Relaxed structures from a DFT study of an O vacancy near the interface of SiO2 on relaxed Si0.25Ge0.75(001)

They can include metastable forms and reference structures, such as a clean host or a free molecule. Learned potentials proposed many of the starting structures, and made any amorphous part.

A reaction's end (Ge70H6O71Si66), relaxed in HSE06:
213
Lattice="11.2212 0 0 0 11.2212 0 0.0683 0.5976 30.4881" pbc="T T T"
O 10.565 5.625 0.211
O 11.145 0.291 0.365
Ge 6.683 1.168 0.523
Ge 1.702 7.422 0.534
O 5.406 9.28 0.461
O 3.601 11.091 0.472
Si 0.984 1.461 0.785
Si 4.818 4.788 0.787
Si 6.694 6.353 0.771
Si 10.089 10.343 0.803
Si 9.666 4.5 0.963
Si 5.896 8.356 1.727
Si 2.768 0.366 1.822
Ge 2.923 5.8 1.908
Ge 8.357 0.164 2.024
Ge 5.69 2.91 1.986
Ge 0.101 8.634 1.976
Ge 11.095 3.017 2.116
Ge 8.311 5.732 2.381
Ge 4.312 7.259 3.301
Ge 7.06 9.806 3.329
Ge 1.581 10.024 3.323
Ge 4.169 1.584 3.351
Ge 1.475 4.39 3.357
Ge 9.868 7.266 3.444
Ge 9.725 1.579 3.509
Ge 7.018 4.17 3.637
Si 2.916 8.616 4.748
Ge 5.59 11.285 4.693
Ge 0.039 0.126 4.754
Si 2.836 2.991 4.778
Ge 5.569 5.737 4.81
Ge 0.035 5.768 4.787
Si 8.48 8.603 4.84
Si 8.457 2.913 5.002
Ge 1.434 1.583 6.144
Ge 1.475 7.213 6.125
Ge 6.998 1.468 6.191
Si 4.176 4.353 6.186
Si 9.865 4.365 6.209
Ge 7.064 7.158 6.154
Si 4.229 9.959 6.161
Si 9.857 9.973 6.177
Ge 5.627 8.58 7.544
Ge 2.843 11.364 7.546
Ge 5.591 2.947 7.551
Ge 0.027 2.971 7.577
Ge 8.458 5.748 7.579
Ge 2.815 5.762 7.566
Ge 0.026 8.582 7.558
Ge 8.459 11.329 7.584
Ge 4.198 1.569 9.007
Ge 9.831 1.564 8.993
Ge 7.044 4.321 8.983
Ge 1.432 4.352 9.006
Ge 4.213 7.186 8.976
Ge 9.825 7.186 9
Ge 7.044 9.941 8.999
Ge 1.446 9.961 8.998
Si 2.835 2.984 10.391
Si 8.457 2.956 10.379
Ge 5.599 5.741 10.369
Ge 11.203 5.729 10.398
Si 2.843 8.572 10.389
Si 8.423 8.574 10.385
Ge 5.627 11.366 10.398
Ge 11.234 11.361 10.408
Si 9.79 9.947 11.727
Si 4.223 9.952 11.743
Ge 1.447 1.602 11.784
Ge 7.069 1.588 11.783
Si 9.805 4.318 11.764
Si 4.199 4.356 11.754
Ge 1.432 7.146 11.753
Ge 7.013 7.174 11.758
Ge 5.638 3.046 13.146
Ge 8.404 5.712 13.122
Ge 11.154 8.532 13.081
Ge 2.889 11.376 13.131
Ge 11.22 2.996 13.199
Ge 2.807 5.699 13.186
Ge 5.569 8.567 13.175
Ge 8.467 11.347 13.169
Ge 1.367 9.956 14.395
Ge 9.796 7.079 14.542
Ge 4.315 1.596 14.555
Ge 9.818 1.587 14.613
Ge 4.115 7.179 14.607
Ge 7.062 9.915 14.572
Ge 1.423 4.329 14.705
Ge 6.979 4.459 14.66
Si 8.466 8.511 15.93
Si 2.638 8.589 15.879
Ge 0.061 11.339 15.932
Si 2.856 2.852 16.014
Si 8.399 3.006 15.953
Ge 5.732 11.373 15.982
Ge 11.21 5.802 16.103
Ge 5.546 5.921 16.11
Ge 3.749 10.356 16.998
Si 2.025 0.842 17.103
Si 10.277 9.502 17.074
Si 0.804 7.831 17.198
Si 7.186 1.564 17.329
Si 4.245 4.285 17.319
Ge 9.886 4.171 17.445
Si 7.021 7.376 17.445
H 10.904 3.127 17.928
O 8.392 0.898 18.251
O 7.686 6.205 18.345
O 3.286 5.104 18.412
Si 5.514 2.688 18.529
O 6.485 8.498 18.531
H 3.952 9.987 18.464
O 9.846 9.924 18.612
O 1.861 0.78 18.764
O 0.997 7.706 18.844
O 4.36 1.595 18.951
Si 8.846 5.454 19.174
Si 8.983 11.079 19.339
O 0.894 5.217 19.574
Si 2.916 1.601 19.678
O 2.26 3.056 19.723
Si 2.387 4.635 19.674
O 9.913 6.58 19.657
O 6.097 3.275 19.92
Si 0.287 6.684 19.873
Si 6.608 9.19 19.994
O 7.678 10.398 20.022
O 9.977 0.618 20.388
O 8.137 4.804 20.488
O 5.142 9.738 20.465
Si 6.667 4.328 20.982
O 3.039 5.086 21.065
O 5.626 5.562 21.087
O 3.848 7.542 21.132
O 7.054 8.132 21.147
O 3.147 1.089 21.175
O 0.583 7.102 21.394
Si 4.185 6.04 21.635
Si 4.255 9.024 21.633
Si 10.526 11.626 21.904
O 2.951 9.872 22.042
O 0.905 11.59 22.206
O 9.952 10.186 22.305
Si 2.515 11.409 22.343
O 6.787 3.556 22.384
Si 6.739 8.231 22.741
O 9.862 1.546 22.825
Si 11.173 7.114 22.875
O 9.666 7.71 22.891
O 5.234 8.815 22.918
O 4.145 5.94 23.234
O 6.92 6.773 23.386
Si 9.314 9.201 23.381
O 7.711 9.311 23.446
O 11.052 5.614 23.486
H 0.763 8.027 23.673
O 3.176 0.612 23.766
Si 6.567 3.154 23.925
O 5.3 2.174 24.115
Si 9.425 2.02 24.303
H 2.051 6.849 24.32
O 7.85 2.311 24.405
O 10.214 3.385 24.606
Si 3.328 6.235 24.597
Si 10.241 4.985 24.735
O 6.416 4.549 24.758
Si 7.203 5.978 24.763
O 9.922 9.498 24.831
Si 4.18 1.278 24.866
O 8.768 5.628 24.86
O 3.089 4.832 25.337
O 9.762 0.869 25.383
O 4.155 7.272 25.514
O 3.307 2.274 25.779
Si 10.284 10.651 25.88
O 4.848 11.423 25.9
O 6.716 6.967 25.962
O 11.037 5.326 26.087
O 0.673 10.691 26.061
Si 3.35 3.727 26.459
Si 5.314 7.517 26.601
O 5.264 9.08 27.029
O 4.743 4.009 27.218
Si 4.555 10.532 27.24
O 9.628 10.21 27.294
O 2.942 10.433 27.363
Si 1.445 10.994 27.456
O 2.217 3.784 27.581
O 1.291 1.345 27.741
Si 10.774 5.099 27.653
O 5.04 6.59 27.896
O 9.269 5.585 28.012
O 10.962 3.54 28.093
Si 1.183 2.826 28.341
Si 5.292 5.044 28.318
O 6.863 4.686 28.429
O 0.634 6.033 28.419
O 0.667 10.203 28.633
Si 10.334 9.72 28.664
O 5.057 11.174 28.662
O 10.392 8.13 28.882
Si 8.118 5.408 29.127
Si 0.205 7.077 29.581
O 4.559 4.862 29.743
H 7.43 2.334 29.77
O 7.555 6.799 29.786
O 1.556 2.784 29.904
O 9.525 10.382 29.889
O 8.736 4.461 30.304
Si 5.12 11.325 30.301
H 2.772 9.038 30.483
